HSE06 on r2SCAN geometries run on amorphous Ga-Zn mixed oxide with a molar Ga-to-Zn ratio of 1:1, H atom (of a hydroxyl; nearest O at 0.974 and 1.81 Å; its O has Zn at 1.96 Å (which has 4 O), Zn at 2.01 Å (4 O), Zn at 2.09 Å (4 O)) at an O vacancy holding two H (charge +2; as one H on metal and a hydroxyl; the missing O was bonded to 2 Ga and 1 Zn; nearest metals Ga at 1.8 Å, Zn at 2.2 Å, Ga at 2.9 Å, Zn at 3.1 Å and Ga at 3.2 Å) (remark: such values missed their lab check, which had only other elements; a learned potential made the glass) finished: ²H quadrupole coupling constant C_Q = 0.264 MHz, EFG asymmetry parameter η = 0.05